Calculated properties

Calculations on interstitial F at the 30° Shockley partial in Ge [Fd-3m] (Burgers vector 1/6⟨112⟩, line along ⟨110⟩, glide plane (111), core structure: glide set, with its core atoms paired along the line, one defect per 16.1 Å of line) with r²SCAN yield a nearest-neighbor distance of F in bulk, q = -1 of 2.42 Å and a Löwdin partial charge of F in the bulk for the -1 charge state of -0.58 e.

Calculations on interstitial F at the 60° dislocation with Burgers vector b = 1/2⟨110⟩ in Cu [Fm-3m] (b = 1/2⟨110⟩, ξ ∥ ⟨110⟩, (111) glide plane, defect repeated periodically every 7.6 Å along the line) with PBEsol yield a d_NN(F) at the dislocation core of 1.97 Å, a Löwdin atomic charge of F at the dislocation core of -0.64 e, a distance of the lowest-energy site from the dislocation core centre of 2.4 Å and a percentage excess in Voronoi volume at its preferred site in the pristine core of 3.7 %.

With PBEsol, we obtain for interstitial F at the 60° dislocation with Burgers vector b = 1/2⟨110⟩ in Ir [Fm-3m] (b = 1/2⟨110⟩, ξ ∥ ⟨110⟩, (111) glide plane, defect repeated periodically every 8.1 Å along the line) a d_NN(F) at the dislocation core of 2 Å, a Löwdin atomic charge of F at the dislocation core of -0.47 e, a distance of the lowest-energy site from the dislocation core centre of 5.5 Å and a percentage excess in Voronoi volume at its preferred site in the pristine core of 5.2 %.

With r²SCAN, we obtain for F interstitial at the interstitial-type Frank partial dislocation in Si [Fd-3m] (Burgers vector 1/3⟨111⟩, line along ⟨110⟩, fault plane (111), core structure: 5/7 ring, with every atom fourfold, one defect per 15.4 Å of line) a distance between F and its closest neighboring atom at the core, charge +1 of 1.81 Å, a Löwdin atomic charge of F at the dislocation core (defect charge state +1) of -0.42 e, a lowest-energy site to core center distance (q = +1) of 2.8 Å and a percentage excess in Voronoi volume, in the pristine core, at its preferred site in charge state +1 of 3.8 %.

Calculations on the F interstitial at a ⟨100⟩ edge dislocation in Mo [Im-3m] (b = ⟨100⟩, line direction ⟨011⟩, slip plane (011), defect spacing of 8.9 Å along the line) with PBEsol yield a d_NN(F) at the dislocation core of 2.16 Å, a Löwdin atomic charge of F at the dislocation core of -0.41 e, a distance of the lowest-energy site from the dislocation core centre of 1.8 Å and a percentage excess in Voronoi volume at its preferred site in the pristine core of 13.5 %.

Calculations on mixed 1/2⟨111⟩ dislocation (character angle 71°) with an F interstitial in W [Im-3m] (b = 1/2⟨111⟩, ξ ∥ ⟨111⟩, (110) glide plane, defect repeated periodically every 8.2 Å along the line) with PBEsol yield a d_NN(F) at the dislocation core of 2.14 Å, a Löwdin atomic charge of F at the dislocation core of -0.37 e, a distance of the lowest-energy site from the dislocation core centre of 2.0 Å and a percentage excess in Voronoi volume at its preferred site in the pristine core of 7.0 %.